[HSE12s] KCdBiCl₆ in #149, (112̄0) slab, 6.9 Å film: calculated smallest direct gap = 4.880 eV